Simulation summary

Task: estimate the GGA-PBE result for SrSc2HfO6 (space group Imm2, orthorhombic).
Answer: CBM effective mass 1.39 m₀

Task: estimate the HSE06@PBE result for a sheet of HfPtS4.
Answer: EA 5.0 eV

Q: What does GGA-PBE give for GaB3As2Sb2 (space group P3m1, trigonal) (uniaxially strained by +1.6% along [0001], zero transverse strain)?
A: The DOS near E_F (about ±0.2 eV) is 0.046 states/eV per atom.

Task: estimate the PET-OMAD-S (machine-learned potential) result for Ba2TiSnO6 (space group P4/mmm, tetragonal) (biaxially strained by -2% in the (001) plane).
Answer: E_strained − E_unstrained 11.24 meV/atom and mean in-plane stress σ_∥ (positive = tensile) -7.059 GPa

Task: estimate the WC result for Mn2TiO4 (space group Fd-3m, cubic) (lattice parameters set to Fe2TiO4 values).
Answer: DOS near E_F (about ±0.4 eV) 0.208 states/eV per atom, spin polarization near E_F 16.71 % and largest local magnetic moment (spin contribution) 4.291 μB
As measured, unstrained Mn2TiO4 (α, P4122) has an ordered moment of 4.8 μB (for Mn, Mn II and Mn III sites, neutron diffraction).

Task: estimate the GGA-PBEsol result for FeSi-type RuSi (space group P213, cubic).
Answer: K_0 231 GPa

Task: estimate the GGA-PBE result for BaNb2Bi2O11 (space group R-3m, rhombohedral).
Answer: CBM effective mass 0.35 m₀

Q: What does GGA-PBE give for BaRhAgAs2 (space group I-4m2, tetragonal) (+3% biaxial (001) strain at constant perpendicular cell length)?
A: The average distance from each atom to its closest neighbor is 2.810 angstrom, the minimum distance from As to its nearest neighbors is 2.605 angstrom and the maximum first-shell bond length around arsenic is 2.605 angstrom.